MoCl4 (g) + 4 Al(CH3)3 (g) = Mo (s) + 4 Al(CH3)2Cl (g) + 2 C2H6 (g) / optB88-vdW//rev-vdW-DF2 (remark: this method missed its lab check, putting depositions too far uphill) / reaction energy (electronic): -5.35 eV / Gibbs reaction energy at 200 °C, all gases at 1 bar each: -5.42 eV / Gibbs reaction energy at 300 °C, all gases at 1 bar each: -5.47 eV / Gibbs reaction energy at 400 °C, all gases at 1 bar each: -5.52 eV
amorphous SiO2 surface bearing 4.1 Si-CH3 groups per square nanometer, etch step (*O)3Si(CH3) + HF(g) → (*O)3SiF + CH4(g) (HF replacing CH3), Si site, reactant r(Si-O) = 1.61, 1.64, 1.66 Å and r(Si-C) = 1.84 Å, rupture of the 1.84 Å bond, A_cell = 1.45 nm² / r2SCAN+rVV10 (remark: one patch of a glass that a learned potential made; one site of one small amorphous model) / ΔZPE‡ (relative to the adsorbed state): -0.08 eV / vibrational zero-point correction to the saddle-point energy relative to the infinitely separated reactants: -0.02 eV / ΔZPE for reactant adsorption: 0.07 eV
bare CoSi2(111), ending in a Si-Co-Si trilayer, surface Co atom (bonded to H and 7 Si; 0.5 Å below the adsorbate-free surface's top heavy atom) beside reacted SiH4 (split into SiH3 (on Co) and H (on Co and Si)), coverage 0.91 per nm² / PBEsol ΔSCF on r2SCAN+rVV10 geometries (remark: its lab check passed, but had no case like this; other products may be lower) / Co 2p3/2 chemical shift referenced to the substrate's own Co 2p3/2 line: -0.11 eV
Al–I bond cleavage in Al(N(CH3)2)I* to give Al(N(CH3)2)* and I* on Al-terminated Al3Ti(110) / rev-vdW-DF2 (remark: this method missed its lab check) / transition-state energy relative to the adsorbed reactant: 1.01 eV
the gas-phase oxidative addition Rh(EtCp)(CO) + HCl → RhH(EtCp)Cl(CO) / ωB97X-D3(BJ) / Hirshfeld charge on Rh in the product: 0.33 e
the gas-phase reaction Zr(MeCp)2Me(OMe) + H2O → Zr(MeCp)2Me(OH) + MeOH / transition-state theory on ωB97M-V//PBE0-D3(BJ) (remark: not checked against measurements; the saddle lies below the separated products; the barrier from the reactants' complex may be much higher) / log10 of the pseudo-first-order rate constant in s⁻¹ at 100 Pa of co-reactant and 200 °C: -0.2 / log10 of the pseudo-first-order rate constant in s⁻¹ at 100 Pa of co-reactant and 300 °C: 0.1 / log10 of the pseudo-first-order rate constant in s⁻¹ at 100 Pa of co-reactant and 400 °C: 0.3
amorphous indium gallium zinc oxide with an atomic ratio of In:Ga:Zn = 1:1:4, Zn atom (bonded to 4 O; 3.84 Å from the defect) at interstitial H (charge -1; as a hydroxyl; nearest metals Zn at 2.4 Å, Zn at 2.5 Å, Ga at 2.5 Å, Ga at 2.8 Å and In at 3.2 Å) / LAK on r2SCAN geometries (remark: such values missed their lab check; a learned potential made the glass; it may ionize in a larger cell; metals trap two of the electrons, and in HSE06 such forms are almost never as stable as charge +1; includes a lasting rearrangement of the glass) / ⁶⁷Zn NMR quadrupolar coupling parameter C_Q: 40.8 MHz
V_N near the interfaces of Si3N4 on polar-terminated GaN, 1.5 Å into the amorphous Si3N4 from interface 1, the Ga face, (0001), of GaN against Si3N4, total charge +2, reaction: H in the N vacancy → the vacancy + H on a nearby anion / HSE06 + transition-state theory with a kT/h prefactor (remark: one path at one site in one model; not checked against measurements) / base-10 logarithm of the zero-point-corrected forward rate in s⁻¹ at 125 °C: -5.0 / base-10 logarithm of the zero-point-corrected forward rate in s⁻¹ at 400 °C: 2.5 / log10 of the backward rate constant in s⁻¹, including ZPE correction, at 125 °C: -13.9 / log10 of the backward rate constant in s⁻¹, including ZPE correction, at 400 °C: -2.7
nitrogen incorporated in place of oxygen in an amorphous In-Zn-O network (In-to-Zn ratio of 2 to 1) / HISS (remark: a learned potential made the glass; not checked against measurements, and a related check on crystals missed; a single hole may be bound too weakly) / standard deviation over sites of the effective correlation energy U: 0.65 eV
a-HfO2 with OH coverage of 6.7 nm⁻², Si atom (bonded to 4 O, and to O of the surface) of intact adsorbed Si(OEt)4, areal coverage of 0.84 per square nanometer / r2SCAN+rVV10 (remark: one small patch, and a learned potential made the glass; a bond of the surface opens) / d_min(Si–O): 1.64 Å / largest bond length d(Si–O): 1.72 Å / bond length between adsorbate Si and surface O: 1.88 Å / vertical distance above the highest heavy atom of the adsorbate-free surface: -0.1 Å
diamond cubic silicon, Ti_Si defect, charge -1, spin 1/2, about D2d symmetry, nucleus: Si with 4 Si at 2.35 to 2.36 Å, 7.71 Å from the atom with the most spin, mean of 4 alike / r2SCAN on HSE06 geometries (remark: sensitive to the k-mesh) / Voronoi atomic spin population ρ: -0.001 electrons
1L-MoS2, recoil ejection of S from the surface, kick 50° from the outward normal at a random open azimuth to the S atom, which has 3 S-Mo bonds to the surface and is outermost, 1.40 nm² cell at 0 K / HSE06 on r2SCAN geometries (remark: not checked against measurements) / unrelaxed binding energy of S (cost of removal as a neutral atom, all atoms fixed): 6.08 eV